orthorhombic YK2F5 (space group Pnma, #62), negative charge carriers (e⁻); r2SCAN + SOC; Seebeck coefficient at 900 K (doping 1e+18 per cm³) -560 μV/K; Seebeck coefficient at 900 K (doping 1e+19 per cm³) -363 μV/K; Seebeck coefficient at 900 K (doping 1e+20 per cm³) -177 μV/K
monoclinic AuCuS4 (space group P2/c, #13), negative charge carriers (e⁻); r2SCAN + SOC (remark: The undoped crystal's own electrons and holes change the coefficient by 10 μV/K or more up to 10¹⁸ per cm³ at 300 K, up to 10¹⁹ at 600 K and up to 10²⁰ at 900 K, and the second set's often at heavier doping and lower temperature too. Those values hang on the gap, and on giving electrons and holes the same relaxation time. r2SCAN usually makes a gap too narrow. HSE06 gives these bands a gap of 0.71 eV); Seebeck coefficient at 900 K (doping 1e+18 per cm³) -30 μV/K; Seebeck coefficient at 900 K (doping 1e+19 per cm³) -56 μV/K; Seebeck coefficient at 900 K (doping 1e+20 per cm³) -204 μV/K; Seebeck coefficient at 900 K (doping 1e+21 per cm³) -124 μV/K
orthorhombic La2Si4CN6 (space group Pnma, #62), positive charge carriers (holes); HSE06 + SOC; Seebeck coefficient at 900 K (doping 1e+18 per cm³) 709 μV/K; Seebeck coefficient at 900 K (doping 1e+19 per cm³) 510 μV/K; Seebeck coefficient at 900 K (doping 1e+20 per cm³) 315 μV/K; Seebeck coefficient at 900 K (doping 1e+21 per cm³) 136 μV/K
InNaSi2O6 clinopyroxene, negative charge carriers (e⁻); r2SCAN + SOC; Seebeck coefficient at 900 K (doping 1e+18 per cm³) -531 μV/K; Seebeck coefficient at 900 K (doping 1e+19 per cm³) -335 μV/K; Seebeck coefficient at 900 K (doping 1e+20 per cm³) -153 μV/K
orthorhombic CdSiN2 (space group Pna2_1, #33), negative charge carriers (e⁻); HSE06 + SOC; Seebeck coefficient at 900 K (doping 1e+18 per cm³) -501 μV/K; Seebeck coefficient at 900 K (doping 1e+19 per cm³) -306 μV/K; Seebeck coefficient at 900 K (doping 1e+20 per cm³) -132 μV/K
cubic RhPSe (space group P2_13, #198), negative charge carriers (e⁻); r2SCAN + SOC (remark: The undoped crystal's own electrons and holes change the coefficient by 10 μV/K or more up to 10¹⁸ per cm³ at 900 K, and the second set's often at heavier doping and lower temperature too. Those values hang on the gap, and on giving electrons and holes the same relaxation time. r2SCAN usually makes a gap too narrow. HSE06 gives these bands a gap of 1.79 eV); Seebeck coefficient at 900 K (doping 1e+18 per cm³) -715 μV/K; Seebeck coefficient at 900 K (doping 1e+19 per cm³) -652 μV/K; Seebeck coefficient at 900 K (doping 1e+20 per cm³) -455 μV/K; Seebeck coefficient at 900 K (doping 1e+21 per cm³) -258 μV/K
SbP3O9 (space group Cc), electrons; HSE06 + SOC; Seebeck coefficient at 900 K (doping 1e+18 per cm³) -719 μV/K; Seebeck coefficient at 900 K (doping 1e+19 per cm³) -521 μV/K; Seebeck coefficient at 900 K (doping 1e+20 per cm³) -323 μV/K; Seebeck coefficient at 900 K (doping 1e+21 per cm³) -125 μV/K
CuI (space group P-3m1), holes; r2SCAN + SOC; Seebeck coefficient at 900 K (doping 1e+18 per cm³) 695 μV/K; Seebeck coefficient at 900 K (doping 1e+19 per cm³) 498 μV/K; Seebeck coefficient at 900 K (doping 1e+20 per cm³) 308 μV/K; Seebeck coefficient at 900 K (doping 1e+21 per cm³) 164 μV/K